Simulation summary

We ran r2SCAN on glassy W₆₄B₂₀N₁₆ (nonmagnetic calculation, bond cutoff 0.45 Å above the sum of the covalent radii) (remark: a learned potential made the glass) and found that its average B–B coordination number is 0.67, its average first-shell coordination of B by N is 0.02, its average first-shell coordination of B by W is 7.14, its average first-shell coordination of N by B is 0.02, its average first-shell coordination of N by W is 5.00 and its average first-shell coordination of W by B is 2.24.